With BEEF-vdW, we obtain for rutile stannic oxide (P42/mnm) (remark: without LO-TO splitting) a top optical phonon of 704 cm-1. Measurements on it find a highest zone-centre phonon of 782 cm⁻¹ (rutile, single crystal, B2g, Raman active). With DFT (PBEsol), we obtain for BeZn4S4Te (R3m) an energy of formation of -0.70 eV/atom. Calculations on MoPt2 (I4/mmm) with HSE06 hybrid DFT yield a density of states within about 0.2 eV of the Fermi level of 0.303 states/eV per atom and a mean Fermi velocity of 3.216 10⁵ m/s. Calculations on Cs3Li3Bi2 (R-3m) with DFT-LDA (remark: doubtful) yield a hole mass (harmonic mean over directions) of 1.128 m_e. Calculations on IrNi (R-3m) with DFT (PBEsol) yield a resistivity from phonons at 300 K (in the basal plane) of 10.56 μΩ cm, a resistivity from phonons at 300 K (along c) of 9.622 μΩ cm, an electron-phonon coupling constant λ of 0.431 and an electrons' mean free path at 300 K of 4.704 nm. Calculations on MgZn3Zr4Bi4 (I4mm) with optB86b-vdW (remark: doubtful: it includes the strain energy of another functional's geometry) yield an energy of mixing from MgZrBi and ZnZrBi in the P4/nmm structure of 8.755 meV/atom. Calculations on Cs2Y2S3Te (P3m1) ((0001)-plane biaxial strain: -4.5%, cell clamped out of plane) with HSE06 hybrid DFT yield a calculated band gap of 1.12 eV. Calculations on LuIr3B2 (P6/mmm) with DFT (PBEsol) yield a resistivity times mean free path, ρλ (along c) of 8.131 10⁻¹⁶ Ω m². Calculations on Sc2Au2CuAg (I4/mmm) with DFT-LDA yield a density of states within about 0.4 eV of the Fermi level of 0.347 states/eV per atom. Calculations on InScAl3N5 (R3m) with AM05 yield a calculated smallest direct gap of 1.597 eV. With DFT (PBEsol), we obtain for ZrNiSi (C2/m) a volume of 14.7 Å³/atom. Calculations on CdGePBi (I212121) with r²SCAN+rVV10 yield a volume of 27.5 Å³/atom.